Simulation summary

r²SCAN+rVV10//rev-vdW-DF2 predicts that Rh(CO)₃ adsorbed on O-precovered Rh(111) with 4.0 O atoms per nm² (surface cell area 1.01 nm²) (remark: the same calculation in rev-vdW-DF2 missed its lab check on clean surfaces; the layer rearranges into a higher form than its reference, and a lower one may exist; the search may have missed a lower arrangement of the layer; the slab's lower magnetic state isn't used) has an E_f (vs. Rh(s), CH₄(g), H₂O(g), H₂(g)) of 4.24 eV and an E_ads − E_ads(clean surface), positive if weaker of 0.55 eV. r²SCAN+rVV10//rev-vdW-DF2 gives HCO adsorbed on Cl-precovered Mo(110) with 8.9 Cl atoms per nm² (surface cell area 1.12 nm²) (remark: the same calculation in rev-vdW-DF2 missed its lab check on clean surfaces) an E_f [CH₄(g)/H₂O(g)/H₂(g) reference] of 1.75 eV and an E_ads − E_ads(clean surface), positive if weaker of 1.50 eV. rev-vdW-DF2 predicts that B2_ads on iridium (211) (remark: this method missed its lab check) has a formation energy ΔEf with respect to gaseous BH₃ and H₂ of -3.24 eV. HSE06 (relaxed in HSE06) predicts that interstitial O in amorphous InGaZnO4 of low density (4.75 g/cm³) (at a site where it rests at charge 0 as a peroxide ion, with O bonded to Ga at 1.86 Å, and O bonded to Zn at 1.97 Å, In at 2.14 Å, Fermi level at the conduction band minimum, against ½O2) (remark: a learned potential made the glass; not checked against measurements, and a related check on crystals missed; one site in one model) has an E_f (q = 0) of 0.87 eV, an E_f (q = -1) of 0.27 eV and an E_f (q = -2) of -1.04 eV. rev-vdW-DF2 gives atomic H adsorbed on Ru(0001) precovered with 2.9 tmm per nm² (1.02 nm² cell, tmm: trimethylenemethane) (remark: this method missed its lab check on clean surfaces) a reaction energy of formation from gaseous H₂ of -0.43 eV and an E_ads − E_ads(clean surface), positive if weaker of 0.19 eV. optB88-vdW//rev-vdW-DF2 predicts that atomic H adsorbed on Si-terminated CoSi2(111) precovered with 16.1 Si per nm² (surface cell area 1.12 nm²) (remark: the same calculation in rev-vdW-DF2 missed its lab check on clean surfaces) has a reaction energy of formation from gaseous H₂ of -0.41 eV and an E_ads − E_ads(clean surface), positive if weaker of -0.10 eV. HISS gives a single N-for-O substitution in an amorphous oxide with cation composition In:Ga:Zn = 4:1:1 (O site, host d(O–In) = 2.14, 2.18, 2.24, 2.40 Å, EF = E_CBM, μ = ½E(N₂) and ½E(O₂)) (remark: a learned potential made the glass; not checked against measurements, and a related check on crystals missed; a single hole may be bound too weakly; one site in one model) an E_f (q = 0) of 4.95 eV. r²SCAN+rVV10//rev-vdW-DF2 gives CH3C(CH)CH2 adsorbed on Al/Ni-terminated NiAl(110) (remark: the same calculation in rev-vdW-DF2 missed its lab check) a formation energy ΔEf with respect to gaseous CH₄ and H₂ of 4.05 eV. HISS gives an O vacancy near the a-Al₂O₃/c-In₂O₃(001) (bixbyite) interface (5.2 Å into the amorphous Al2O3 from interface 1, at a site bonded to 3 Al, Fermi level at the VBM of bixbyite In2O3, against O2 molecules) (remark: one site in one model; not checked against measurements) an E_f (q = 0) of 7.31 eV. optB88-vdW//rev-vdW-DF2 gives OH/C54-TiSi₂(111) (Si-terminated) (remark: the same calculation in rev-vdW-DF2 missed its lab check) a formation energy ΔEf with respect to gaseous H₂O and H₂ of -0.87 eV. RPBE//rev-vdW-DF2 predicts that Al(C2H5)2Cp adsorbed on Al/Sc-terminated Al3Sc(111) (remark: the same calculation in rev-vdW-DF2 missed its lab check) has a formation energy (against Al(C2H5)2Cp(g)) of 0.40 eV and a reaction energy of formation from solid aluminum, gaseous CH₄ and gaseous H₂ of 10.14 eV. HSE06 gives a single F-for-O substitution in an amorphous oxide with cation composition In:Ga:Zn = 3:1:2 (O site originally coordinated by three In at 2.09, 2.10 and 2.15 Å, Fermi level at the CBM, relative to ½F₂ and ½O₂) (remark: a learned potential made the glass; not checked against measurements; one site in one model) an E_f (q = +1) of -1.02 eV. r²SCAN+rVV10//rev-vdW-DF2 predicts that BI_ads on copper (111) (remark: the same calculation in rev-vdW-DF2 missed its lab check) has an E_f [BH₃(g)/HI(g)/H₂(g) reference] of -1.30 eV. r2SCAN gives interstitial H near the interface between nitrided SiO₂ and the polar faces of 4H-SiC (1.5 Å into the amorphous SiO2 from interface 1, the Si face, (0001), of 4H-SiC against nitrided SiO2, bonded to 1 C at charge +2, bonded to 1 C at charge -1, Fermi level at the VBM of 4H-SiC, against H2 molecules) (remark: one site in one model; includes a wider rearrangement of the stack; not checked against measurements) an E_f (q = +2) of -1.40 eV, an E_f (q = 0) of -1.02 eV and an E_f (q = -1) of 1.38 eV. optB88-vdW//rev-vdW-DF2 predicts that CH₃CCH₂* on the Ni-terminated δ-Ni₂Si(100) surface (axes b < a < c) (remark: the same calculation in rev-vdW-DF2 missed its lab check) has a formation energy ΔEf with respect to gaseous CH₄ and H₂ of 2.31 eV. HSE06 gives O interstitial in 1:1:2 (In:Ga:Zn) amorphous In-Ga-Zn oxide (at a site where it rests at charge 0 as a peroxide ion, with O bonded to Ga at 2.14 Å, Zn at 2.16 Å, In at 2.22 Å, and O bonded to Ga at 1.91 Å, Zn at 2.10 Å, Zn at 2.11 Å, Fermi level at the conduction band minimum, against ½O2) (remark: a learned potential made the glass; not checked against measurements, and a related check on crystals missed; one site in one model) an E_f (q = 0) of 1.21 eV and an E_f (q = -2) of -0.53 eV.